We ran r2SCAN+rVV10 on BiTiAsO5 [P-1] and found that its mean Bader charge (Bi) is 1.96 e, its mean Bader charge (Ti) is 2.32 e, its mean Bader charge (As) is 1.79 e and its mean Bader charge (O) is -1.21 e.